With DFT-r2SCAN, we obtain for ZnSiN2 [R-3m] an electronic DOS in a window of about ±0.2 eV centered on the Fermi energy of 0.167 states/eV per atom and a mean Fermi velocity ⟨v_F⟩ of 2.363 10⁵ m/s. Calculations on TaNb2W4Ti [R-3m] with BLYP yield an electronic DOS in a window of about ±0.2 eV centered on the Fermi energy of 0.877 states/eV per atom. With DFT-r2SCAN, we obtain for Sc2AsS [R-3m] an electronic DOS in a window of about ±0.2 eV centered on the Fermi energy of 0.373 states/eV per atom and a mean Fermi velocity ⟨v_F⟩ of 6.301 10⁵ m/s. Calculations on NiPd2Fe [P4/mmm] (+2% biaxial strain in the (001) plane, other dimensions held) with MVS yield an electronic DOS in a window of about ±0.2 eV centered on the Fermi energy of 0.615 states/eV per atom, a mean Fermi velocity ⟨v_F⟩ of 3.468 10⁵ m/s, a spin polarisation near the Fermi level of -61.40 % and a maximum atom-resolved spin moment of 3.452 μB. With optB88-vdW, we obtain for WIr7 [Fm-3m] an electronic DOS in a window of about ±0.2 eV centered on the Fermi energy of 0.666 states/eV per atom. With DFT-HSE06, we obtain for PbZnTe2 [P4/mmm] an electronic DOS in a window of about ±0.2 eV centered on the Fermi energy of 0.204 states/eV per atom and a mean Fermi velocity ⟨v_F⟩ of 7.232 10⁵ m/s. Calculations on ScSnH5 [Immm] with DFT-PBEsol yield an electronic DOS in a window of about ±0.2 eV centered on the Fermi energy of 0.127 states/eV per atom. With WC, we obtain for tin selenide [P63/mmc] an electronic DOS in a window of about ±0.2 eV centered on the Fermi energy of 0.211 states/eV per atom and a mean Fermi velocity ⟨v_F⟩ of 6.782 10⁵ m/s. With DFT-r2SCAN, we obtain for ordered ZrIrGa0.5Al0.5 [P-6m2] an electronic DOS in a window of about ±0.2 eV centered on the Fermi energy of 0.614 states/eV per atom. Calculations on Si2CSn [Pmm2] (at 1.5 gigapascals) with DFT-r2SCAN (remark: doubtful: the average over energy may be far from the value at the Fermi level itself, and can even change the other way) yield an electronic DOS in a window of about ±0.2 eV centered on the Fermi energy of 0.380 states/eV per atom. With HSEsol, we obtain for AuIn3Bi3 [I4mm] (remark: doubtful) an electronic DOS in a window of about ±0.2 eV centered on the Fermi energy of 0.444 states/eV per atom. Calculations on C15 HfNi2 with r²SCAN+rVV10 yield an electronic DOS in a window of about ±0.2 eV centered on the Fermi energy of 0.556 states/eV per atom. Calculations on simple cubic tin with LDA (VWN) yield an electronic DOS in a window of about ±0.2 eV centered on the Fermi energy of 0.574 states/eV per atom and a mean Fermi velocity ⟨v_F⟩ of 13.38 10⁵ m/s. Calculations on RhCo2Ir2Al5 [P4/mmm] with optB88-vdW yield an electronic DOS in a window of about ±0.2 eV centered on the Fermi energy of 0.259 states/eV per atom, a spin polarisation near the Fermi level of 12.85 % and a maximum atom-resolved spin moment of 0.377 μB. With WC, we obtain for CoRuNi4Zn2C2 [I4/mmm] an electronic DOS in a window of about ±0.2 eV centered on the Fermi energy of 0.537 states/eV per atom. With DFT-HSE06, we obtain for Ga2Mg5Bi [I4/mmm] (+1.6% isotropic strain within the (001) plane) an electronic DOS in a window of about ±0.2 eV centered on the Fermi energy of 0.398 states/eV per atom.